Calculated properties

Calculations on the complex formed by nitrogen replacing oxygen and nitrogen replacing oxygen in monoclinic HfO₂ [P2₁/c] (charge +2, spin 1, on the O site with 3 Hf at a mean 2.08 Å and the O site with 3 Hf at a mean 2.08 Å, about C1 symmetry) with r2SCAN on HSE06 geometries yield a net spin on all the Hf atoms of 0.20 electrons, a net spin on all the N atoms of 1.58 electrons and a net spin on all the O atoms of 0.22 electrons. With DD-PBE0 on HSE06 geometries, we obtain for an oxygen vacancy in ordered Hf₀.₅Zr₀.₅O₂ [Pc] (polar o-phase, (001) planes stacked Hf/Zr/Hf/Zr, q = +1, spin state S = 1/2, O site with a first shell of 1 Hf + 2 Zr at d_avg = 2.11 Å, local symmetry ~C1) a net spin on all the Hf atoms of 0.20 electrons, a net spin on all the O atoms of 0.36 electrons and a net spin on all the Zr atoms of 0.44 electrons.